Relaxed structures from a DFT study of the aqueous cleavage of the Ge-Se bond of GeH2(OH)-SeGeH3 (a cluster model of GeSe) by H3PO4; 3 further explicit waters

They can include metastable forms and fragments. Learned potentials proposed many of the starting structures.

The reactants' complex (2 Ge, 15 H, 8 O, 1 P and 1 Se atoms, singlet), relaxed in B3LYP-D4 in a continuum of water:
27
pbc="F F F"
O 2.499 0.298 0.611
Ge 2.154 1.984 1.192
Se -0.082 2.123 1.997
Ge -1.165 2.701 -0.075
O -1.185 -0.922 1.321
P -0.399 -1.756 0.226
O 0.461 -2.83 0.967
O -1.482 -2.631 -0.471
O 0.387 -0.862 -0.677
O -2.935 -1.372 -2.155
O 2.409 -1.8 2.283
O -0.816 0.123 -2.932
H 1.769 -0.055 0.045
H 2.338 2.951 0.015
H 3.109 2.178 2.373
H -2.298 1.687 -0.283
H -1.719 4.127 0.079
H -0.117 2.623 -1.193
H -0.779 -0.046 1.551
H 1.256 -2.461 1.507
H -2.106 -2.134 -1.126
H -2.264 -0.731 -2.513
H -3.608 -0.828 -1.719
H 2.556 -0.98 1.734
H 3.231 -2.311 2.215
H -0.315 -0.16 -2.129
H -0.901 1.085 -2.844

The products' complex (2 Ge, 15 H, 8 O, 1 P and 1 Se atoms, singlet), relaxed in B3LYP-D4 in a continuum of water:
27
pbc="F F F"
O 1.669 -0.935 1.073
Ge 1.712 -1.66 -0.572
Se -1.307 -1.453 2.566
Ge -2.515 -2.68 0.887
O -0.321 1.497 -2.604
P -0.462 0.024 -2.071
O -1.339 0.047 -0.767
O -1.072 -0.873 -3.079
O 1.003 -0.362 -1.657
O -0.982 1.899 0.993
O 1.457 2.938 -1.399
O 1.733 1.777 1.068
H 0.807 -1.106 1.521
H 0.814 -2.889 -0.654
H 3.171 -1.713 -0.996
H -3.59 -1.721 0.364
H -3.143 -3.895 1.589
H -1.558 -3.119 -0.23
H 0.358 2.084 -2.117
H -1.169 0.789 -0.087
H -0.896 -2.669 3.29
H -0.002 1.957 1.116
H -1.244 2.756 0.624
H 1.618 2.552 -0.503
H 1.152 3.844 -1.237
H 2.294 2.124 1.777
H 1.81 0.788 1.102
